M-phase (P21/c) ZrO₂ (1̄11) film with 6 layers of metal ions and vacuum on both sides, bare, doped with 1 Si for Zr per 44 Å² cell, dopants in the second cation layer by LDA on r²SCAN+rVV10 geometries (remark: not checked against measurements) => Si incorporation energy with uptake of α-cristobalite SiO2 and release of monoclinic ZrO₂ 1.799 eV per Si, dopant-induced shift in the vacuum-level step ΔE_vac (dopant side minus far side) -0.13 eV
M-phase (P21/c) HfO₂ (1̄11) film with 6 layers of metal ions and vacuum on both sides, 2×1 cell, bare, doped with 1 Si for Hf per 87 Å² cell, dopants in the outermost cation layer by LDA on r²SCAN+rVV10 geometries (remark: not checked against measurements) => Si incorporation energy with uptake of α-cristobalite SiO2 and release of monoclinic HfO₂ 0.884 eV per Si, dopant-induced shift in the vacuum-level step ΔE_vac (dopant side minus far side) 0.41 eV